DFT results

Q: What does r2SCAN+rVV10 give for LaPS4 (I41/acd)?
A: The phonon cutoff frequency is 589 cm-1, the ⟨ω_ph⟩ is 250 cm-1, the Debye temperature Θ_D based on the mean phonon frequency ⟨ω⟩ is 479 K, the widest phononic band gap is 126 cm-1, the vibrational zero-point energy is 46.4 meV per atom and the specific heat at constant volume at 298 K is 0.432 kJ/(kg K).

Q: What does r2SCAN+U give for Y3MoO6 (R-3, rhombohedral) (300 K)?
A: The lattice thermal conductivity κ_L of an individual 100 nm crystallite along the a axis is 8.1 W m⁻¹ K⁻¹, the lattice thermal conductivity along the b axis within a single 100 nm grain is 8.1 W m⁻¹ K⁻¹ and the grain-interior phonon thermal conductivity parallel to c at 100 nm grain size is 6.6 W m⁻¹ K⁻¹.

Q: What does r²SCAN give for Na2Te2O5 (C2/c, monoclinic)?
A: The frequency of the most intense IR-active phonon is 261 cm-1, the absolute infrared intensity of the most intense band is 1049 km/mol, the total integrated IR intensity is 5185 km/mol and the maximum polar LO phonon wavenumber is 801 cm-1.

Task: estimate the r2SCAN+U result for Ca2HfMoO6 (P21/c).
Answer: average on-site IFC (Ca) 117 N/m, average on-site IFC (Hf) 382 N/m, average on-site IFC (Mo) 442 N/m and average on-site IFC (O) 190 N/m